Calculated properties

When CdTe, doped with 10^20.7 cm⁻³ Na, grown at 600 °C with anion share 1 is calculated with VASP (PBEsol), the log10 of the hole concentration in cm⁻³ is 19.12.

We ran VASP (PBEsol) on BAs (dopant: Be, doping density: 10^20.03/cm³, growth: 900 °C at anion share 0.5) and found that its log10 of the hole concentration in cm⁻³ is 20.03, its acceptor ionization energy E_A is 0.0454 eV, its log10 of the solubility limit in cm⁻³ is 19.87 and its thermodynamic supersaturation is 0.0827 eV.

When WS2, doped with 10^20.66 cm⁻³ Nb, grown at 650 °C with anion share 0.3 is calculated with VASP (PBEsol with hybrid band edges), the log10 of the hole concentration in cm⁻³ is 20.66 and the log10 of the solubility limit in cm⁻³ is 19.88.

We ran HSE06 defect energies with PBEsol corrections in mass action on the 4H polytype of SiC containing 10^19.05 Al dopant atoms/cm³ after growth at 1900 °C with anion share 0.8 and found that its log10 of the hole concentration in cm⁻³ is 17.87, its log10 of the compensating charge density in cm⁻³ is 14.66, its log10 of the solubility limit in cm⁻³ is 19.91 and its thermodynamic supersaturation is -0.688 eV.

When ZnSe, doped with 10^16.89 cm⁻³ Li, grown at 1000 °C with anion share 0.31 is calculated with VASP (PBEsol with hybrid band edges), the log10 of the hole concentration in cm⁻³ is 15.60, the log10 of the compensating charge density in cm⁻³ is 16.57 and the thermodynamic supersaturation is -0.899 eV.

We ran VASP (PBEsol) on 10^19.3 cm⁻³ Li-doped CuGaO2 from growth at 700 °C, Cu share 1 and anion share 1 and found that its log10 of the hole concentration in cm⁻³ is 20.02.

When MoS2 (dopant: Nb, doping density: 10^19/cm³, growth: 900 °C at anion share 0.1) is calculated with our DFT code (r2SCAN), the log10 of the hole concentration in cm⁻³ is 18.46, the log10 of the solubility limit in cm⁻³ is 20.19 and the thermodynamic supersaturation is -0.602 eV.

When (Be, Te)-codoped GaAs (10^20.65 and 10^20.05 cm⁻³, respectively) grown at 1000 °C with anion share 0.5 under a hydrogen partial pressure of 10^−1.5 bar and post-annealed at 425 °C is calculated with our DFT code (r2SCAN), the log10 of the hole concentration in cm⁻³ is 20.52, the log10 of the compensating charge density in cm⁻³ is 19.22, the log10 of the solubility limit in cm⁻³ is 20.85 and the thermodynamic supersaturation is -0.173 eV.

We ran VASP (PBEsol with hybrid band edges) on CuI (dopant: Na, doping density: 10^16/cm³, growth: 350 °C at anion share 0.69) and found that its log10 of the hole concentration in cm⁻³ is 19.05, its acceptor ionization energy E_A is 0.150 eV, its log10 of the solubility limit in cm⁻³ is 17.27 and its thermodynamic supersaturation is -0.157 eV.

When SnSe (dopant: Ag, doping density: 10^19.55/cm³, growth: 550 °C at anion share 1) is calculated with VASP (PBEsol), the log10 of the hole concentration in cm⁻³ is 20.24, the log10 of the compensating charge density in cm⁻³ is 15.86, the log10 of the solubility limit in cm⁻³ is 19.93 and the thermodynamic supersaturation is -0.0714 eV.

We ran VASP (PBEsol with hybrid band edges) on sodium-doped SnS with a dopant concentration of 10^18.15 cm⁻³, annealed at 275 °C after growth at 700 °C, an anion share of 1 and a hydrogen partial pressure of 10^−2.5 bar (remark: hydrogen from H2 or its compound with the anion, whichever gives it the lower chemical potential) and found that its log10 of the hole concentration in cm⁻³ is 19.87 and its log10 of the compensating charge density in cm⁻³ is 14.65.

We ran VASP (PBEsol with hybrid band edges) on GaP (dopant: Zn, doping density: 10^19.85/cm³, growth: 1000 °C at anion share 0.55) and found that its log10 of the hole concentration in cm⁻³ is 19.47, its acceptor ionization energy E_A is 0.0451 eV and its thermodynamic supersaturation is -0.0509 eV.

When WSe2 (dopant: Nb, doping density: 10^20.7/cm³, growth: 1100 °C at anion share 0.55) is calculated with HSE06 defect energies with mass action, the log10 of the hole concentration in cm⁻³ is 20.70, the log10 of the solubility limit in cm⁻³ is 21.03 and the thermodynamic supersaturation is -0.228 eV.

We ran VASP (PBEsol with hybrid band edges) on CuBr (dopant: Li, doping density: 10^16/cm³, growth: 100 °C at anion share 0.69) and found that its log10 of the hole concentration in cm⁻³ is 14.78, its acceptor ionization energy E_A is 0.238 eV, its log10 of the compensating charge density in cm⁻³ is 18.42 and its thermodynamic supersaturation is -0.434 eV.

We ran VASP (PBEsol) on 10^20 cm⁻³ Ga-doped silicon grown at a temperature of 850 °C and found that its log10 of the hole concentration in cm⁻³ is 20.00, its acceptor ionization energy E_A is 0.0362 eV, its log10 of the compensating charge density in cm⁻³ is 13.48 and its thermodynamic supersaturation is 0.0733 eV.

When SnSe, doped with 10^19.45 cm⁻³ Na, grown at 475 °C with anion share 1 is calculated with VASP (PBEsol with hybrid band edges), the log10 of the hole concentration in cm⁻³ is 19.47, the log10 of the compensating charge density in cm⁻³ is 14.4 and the thermodynamic supersaturation is -0.182 eV.